{"formula": "Ba3Ag2Te4", "sg": "No. 12", "xc": "r2SCAN+rVV10", "4d-projected electron count per Ag site in the occupied bands": 9.9, "mean energy of the filled silver 4d states measured from the valence band edge [eV]": -3.75, "5p-projected electron count per Ba site in the occupied bands": 6.0, "mean energy of the filled barium 5p states measured from the valence band edge [eV]": -13.09, "5s-projected electron count per Te site in the occupied bands": 1.8, "mean energy of the filled tellurium 5s states measured from the valence band edge [eV]": -10.16}
{"formula": "PtIrSe4", "sg": "No. 10", "xc": "r2SCAN+rVV10", "5d-projected electron count per Pt site in the occupied bands": 8.5, "band center ε_5d − EF of occupied Pt states [eV]": -3.94, "5d-projected electron count per Ir site in the occupied bands": 7.7, "band center ε_5d − EF of occupied Ir states [eV]": -2.75, "4p-projected electron count per Se site in the occupied bands": 4.2, "band center ε_4p − EF of occupied Se states [eV]": -3.66}
{"formula": "Ni(CH3O2N2)2·2H2O", "sg": "No. 15", "xc": "r2SCAN+U+rVV10", "2p-projected electron count per N site in the occupied bands": 3.8, "mean energy of the filled nitrogen 2p states measured from the valence band edge [eV]": -5.40, "1s-projected electron count per H site in the occupied bands": 0.4, "mean energy of the filled hydrogen 1s states measured from the valence band edge [eV]": -7.46}
{"formula": "Sr2Ru2Ge2N", "sg": "No. 12", "xc": "r2SCAN", "4d-projected electron count per Ru site in the occupied bands": 7.2, "band center ε_4d − EF of occupied Ru states [eV]": -2.93, "4s-projected electron count per Ge site in the occupied bands": 1.6, "band center ε_4s − EF of occupied Ge states [eV]": -8.86, "4p-projected electron count per Ge site in the occupied bands": 3.2, "band center ε_4p − EF of occupied Ge states [eV]": -2.89}
{"formula": "Sr3H5Br", "sg": "No. 63", "xc": "r2SCAN", "1s-projected electron count per H site in the occupied bands": 1.7, "mean energy of the filled hydrogen 1s states measured from the valence band edge [eV]": -1.87, "4p-projected electron count per Br site in the occupied bands": 5.8, "mean energy of the filled bromine 4p states measured from the valence band edge [eV]": -3.70}
{"formula": "Ag4SF2", "sg": "No. 10", "xc": "r2SCAN", "4d-projected electron count per Ag site in the occupied bands": 9.8, "band center ε_4d − EF of occupied Ag states [eV]": -3.69, "3p-projected electron count per S site in the occupied bands": 4.8, "band center ε_3p − EF of occupied S states [eV]": -3.65, "2p-projected electron count per F site in the occupied bands": 5.7, "band center ε_2p − EF of occupied F states [eV]": -4.74}
{"formula": "TaRhB3", "sg": "No. 63", "xc": "r2SCAN", "5d-projected electron count per Ta site in the occupied bands": 3.9, "band center ε_5d − EF of occupied Ta states [eV]": -4.90, "4d-projected electron count per Rh site in the occupied bands": 8.1, "band center ε_4d − EF of occupied Rh states [eV]": -3.85, "2p-projected electron count per B site in the occupied bands": 2.5, "band center ε_2p − EF of occupied B states [eV]": -6.35}
{"formula": "ZrPd9Te2", "sg": "P4/mmm", "xc": "r2SCAN", "4d-projected electron count per Zr site in the occupied bands": 2.7, "band center ε_4d − EF of occupied Zr states [eV]": -3.19, "4d-projected electron count per Pd site in the occupied bands": 9.3, "band center ε_4d − EF of occupied Pd states [eV]": -2.76, "5s-projected electron count per Te site in the occupied bands": 1.8, "band center ε_5s − EF of occupied Te states [eV]": -12.32}
{"formula": "La3Rh4Ge2", "sg": "No. 12", "xc": "r2SCAN", "4s-projected electron count per Ge site in the occupied bands": 1.3, "band center ε_4s − EF of occupied Ge states [eV]": -9.16, "4p-projected electron count per Ge site in the occupied bands": 2.7, "band center ε_4p − EF of occupied Ge states [eV]": -3.16}
{"formula": "Rb2Ag2USe4", "sg": "No. 12", "xc": "r2SCAN+rVV10", "4p-projected electron count per Rb site in the occupied bands": 6.0, "mean energy of the filled rubidium 4p states measured from the valence band edge [eV]": -11.50, "4d-projected electron count per Ag site in the occupied bands": 9.8, "mean energy of the filled silver 4d states measured from the valence band edge [eV]": -4.22, "6d-projected electron count per U site in the occupied bands": 2.4, "5f-projected electron count per U site in the occupied bands": 2.9}
{"formula": "Ba3Te2O9", "sg": "R-3c", "xc": "r2SCAN", "5p-projected electron count per Ba site in the occupied bands": 5.9, "mean energy of the filled barium 5p states measured from the valence band edge [eV]": -10.39, "5s-projected electron count per Te site in the occupied bands": 0.7, "mean energy of the filled tellurium 5s states measured from the valence band edge [eV]": -8.78, "5p-projected electron count per Te site in the occupied bands": 1.3, "mean energy of the filled tellurium 5p states measured from the valence band edge [eV]": -4.69}
{"formula": "AgZn2GaAl", "sg": "P21/m", "xc": "r2SCAN", "4p-projected electron count per Ga site in the occupied bands": 2.6, "band center ε_4p − EF of occupied Ga states [eV]": -3.31, "3p-projected electron count per Al site in the occupied bands": 2.5, "band center ε_3p − EF of occupied Al states [eV]": -3.92}
{"formula": "Sc2MoGa5", "sg": "No. 107", "xc": "r2SCAN", "3d-projected electron count per Sc site in the occupied bands": 2.0, "band center ε_3d − EF of occupied Sc states [eV]": -2.27, "4d-projected electron count per Mo site in the occupied bands": 5.5, "band center ε_4d − EF of occupied Mo states [eV]": -2.01, "4s-projected electron count per Ga site in the occupied bands": 1.0, "band center ε_4s − EF of occupied Ga states [eV]": -6.93}
{"formula": "HgAt2O6", "sg": "P21", "xc": "r2SCAN", "5d-projected electron count per Hg site in the occupied bands": 9.9, "mean energy of the filled mercury 5d states measured from the valence band edge [eV]": -4.65, "6p-projected electron count per At site in the occupied bands": 2.0, "mean energy of the filled astatine 6p states measured from the valence band edge [eV]": -5.09, "2p-projected electron count per O site in the occupied bands": 4.9, "mean energy of the filled oxygen 2p states measured from the valence band edge [eV]": -2.39}
{"formula": "La2PtAgGe4", "sg": "No. 38", "xc": "r2SCAN", "5d-projected electron count per La site in the occupied bands": 2.1, "band center ε_5d − EF of occupied La states [eV]": -2.59, "4f-projected electron count per La site in the occupied bands": 0.2, "band center ε_4f − EF of occupied La states [eV]": -1.75, "5d-projected electron count per Pt site in the occupied bands": 8.9, "band center ε_5d − EF of occupied Pt states [eV]": -4.14}
{"formula": "KMnHfS3", "sg": "No. 63", "xc": "r2SCAN", "3p-projected electron count per K site in the occupied bands": 6.0, "band center ε_3p − EF of occupied K states [eV]": -15.28, "3d-projected electron count per Mn site in the occupied bands": 5.5, "band center ε_3d − EF of occupied Mn states [eV]": -3.36, "5d-projected electron count per Hf site in the occupied bands": 2.9, "3p-projected electron count per S site in the occupied bands": 4.8}